Computed values

According to r2SCAN+rVV10, Ni2Te (Cmcm, orthorhombic) ((010)-plane biaxial strain: +1.5%) has a maximum distance from Te to its first-shell neighbors of 2.477 Å and a (010) out-of-plane strain of -1.698 %.
At the r2SCAN meta-GGA level, γ-TeO2 (P212121) (-1.2% uniaxial strain along [100]) shows a maximum distance from Te to its first-shell neighbors of 2.184 Å and a ⟨ε⊥⟩ of 0.150 %.
At the r2SCAN meta-GGA level, BeZn3Se2Te2 (Pmm2, orthorhombic) shows a maximum distance from Te to its first-shell neighbors of 2.608 Å.
At the DFT (PBEsol) level, Ge2STe (Cm) (-0.5% biaxial strain in the (001) plane) shows a maximum distance from Te to its first-shell neighbors of 3.099 Å and a (001) out-of-plane strain of 0.389 %.
According to r2SCAN meta-GGA, Ag3NbS2TeSe (Cm, monoclinic) ((001)-plane biaxial strain: -2%) has a maximum distance from Te to its first-shell neighbors of 2.742 Å and a (001) out-of-plane strain of 0.897 %.
According to r2SCAN meta-GGA, Zn4S2SeTe (Pm, monoclinic) (uniaxially strained by +0.8% along [100]) has a maximum distance from Te to its first-shell neighbors of 2.623 Å and a ⟨ε⊥⟩ of -0.186 %.
According to r2SCAN meta-GGA, Cu2HgGeS2Te2 (C2, monoclinic) ((010)-plane biaxial strain: +2%) has a maximum distance from Te to its first-shell neighbors of 2.804 Å and a (010) out-of-plane strain of -2.415 %.
According to r2SCAN meta-GGA, Cd4Hg2S3TeSe2 (Cm, monoclinic) ((001)-plane biaxial strain: -1.2%) has a maximum distance from Te to its first-shell neighbors of 2.805 Å and a (001) out-of-plane strain of 1.068 %.
At the r2SCAN meta-GGA level, FeNi2Te4 (C2/m, monoclinic) (7.5 GPa) shows a maximum distance from Te to its first-shell neighbors of 2.646 Å and a volumetric change of -7.004 %.
At the r2SCAN+D3(BJ) level, In2Te5 (diindium pentatelluride) (C2/m, monoclinic) (uniaxially strained by +1.5% along [010]) shows a maximum distance from Te to its first-shell neighbors of 3.052 Å and a ⟨ε⊥⟩ of -0.521 %.
At the HSE06 hybrid DFT level, Ge5SSeTe3 (Cm, monoclinic) ((001)-plane biaxial strain: +1%) shows a maximum distance from Te to its first-shell neighbors of 3.335 Å and a (001) out-of-plane strain of -0.789 %.
At the r2SCAN meta-GGA level, SnGe5S2Te4 (Cm, monoclinic) (uniaxially strained by -1% along [100]) shows a maximum distance from Te to its first-shell neighbors of 3.402 Å and a ⟨ε⊥⟩ of 0.078 %.
At the r2SCAN meta-GGA level, MgZn4S3Te2 (Imm2, orthorhombic) (uniaxially strained by +2% along [100]) shows a maximum distance from Te to its first-shell neighbors of 2.739 Å and a ⟨ε⊥⟩ of -0.586 %.
At the r2SCAN meta-GGA level, Ca5TeSe4 (Immm, orthorhombic) (1 GPa) shows a maximum distance from Te to its first-shell neighbors of 3.107 Å and a volumetric change of -1.946 %.
According to r2SCAN+D3(BJ), alpha-arsenic telluride (C2/m, monoclinic) (uniaxially strained by -1.5% along [001]) has a maximum distance from Te to its first-shell neighbors of 3.242 Å and a ⟨ε⊥⟩ of 0.327 %.
According to r2SCAN meta-GGA, Ba4SeTe3 (Pmmm, orthorhombic) has a maximum distance from Te to its first-shell neighbors of 3.570 Å.
According to HSE06 hybrid DFT, Na2CaHfTe4 (P2/m, monoclinic) ((001)-plane biaxial strain: -2.4%) has a maximum distance from Te to its first-shell neighbors of 3.303 Å and a (001) out-of-plane strain of 1.802 %.
At the r2SCAN meta-GGA level, CdMg3ZnS2Te3 (Cm, monoclinic) ((001)-plane biaxial strain: -0.8%) shows a maximum distance from Te to its first-shell neighbors of 2.830 Å and a (001) out-of-plane strain of 0.919 %.
According to r2SCAN meta-GGA, Li3PTeSe3 (Cm, monoclinic) ((100)-plane biaxial strain: -0.75%) has a maximum distance from Te to its first-shell neighbors of 2.947 Å and a (100) out-of-plane strain of 0.541 %.
At the HSE06 hybrid DFT level, SnSTe (I2_12_12_1, orthorhombic) (uniaxially strained by -3% along [100]) shows a maximum distance from Te to its first-shell neighbors of 2.743 Å and a ⟨ε⊥⟩ of 0.611 %.
At the HSE06 hybrid DFT level, Cd3ZnTe4 (Amm2) (-1.5% uniaxial strain along [100]) shows a maximum distance from Te to its first-shell neighbors of 2.853 Å and a ⟨ε⊥⟩ of 0.462 %.
At the r2SCAN+rVV10 level, GeSbTe3 (P2_1/m, monoclinic) (2 GPa) shows a maximum distance from Te to its first-shell neighbors of 3.073 Å and a volumetric change of -4.919 %.
According to HSE06 hybrid DFT, CdZn3S3Te (Cm, monoclinic) (uniaxially strained by +1.5% along [100]) has a maximum distance from Te to its first-shell neighbors of 2.720 Å and a ⟨ε⊥⟩ of -0.461 %.
At the r2SCAN meta-GGA level, In2Te (Cmcm, orthorhombic) shows a maximum distance from Te to its first-shell neighbors of 3.190 Å.
According to r2SCAN meta-GGA, CdAl2SeTe3 (P1) has a maximum distance from Te to its first-shell neighbors of 2.842 Å.
According to r2SCAN+D3(BJ), Zn6Te5S (Cm, monoclinic) ((001)-plane biaxial strain: -1%) has a maximum distance from Te to its first-shell neighbors of 2.829 Å and a (001) out-of-plane strain of 0.649 %.
At the HSE06 hybrid DFT level, TeSe3O (P1, triclinic) ((010)-plane biaxial strain: -1%) (remark: doubtful: two programs disagree under PBEsol) shows a maximum distance from Te to its first-shell neighbors of 2.657 Å.
At the r2SCAN meta-GGA level, La3Y3Bi3Te2Se (Cm) (at 3 GPa) shows a maximum distance from Te to its first-shell neighbors of 3.213 Å and a volumetric change of -4.492 %.
According to r2SCAN meta-GGA, LaIn2BiTe4 (P2/m, monoclinic) ((001)-plane biaxial strain: +1.2%) has a maximum distance from Te to its first-shell neighbors of 3.411 Å and a (001) out-of-plane strain of -1.382 %.
According to r2SCAN+D3(BJ), BiSbSTe2 (Cm, monoclinic) (uniaxially strained by +2% along [010]) has a maximum distance from Te to its first-shell neighbors of 3.194 Å and a ⟨ε⊥⟩ of -0.661 %.
At the r2SCAN meta-GGA level, Mg2CdZnTe4 (Cm, monoclinic) (uniaxially strained by +0.75% along [010]) shows a maximum distance from Te to its first-shell neighbors of 2.839 Å and a ⟨ε⊥⟩ of -0.240 %.
At the r2SCAN meta-GGA level, Ga2SeTe2 (Imm2) (+3% biaxial strain in the (001) plane) shows a maximum distance from Te to its first-shell neighbors of 2.696 Å and a (001) out-of-plane strain of -2.663 %.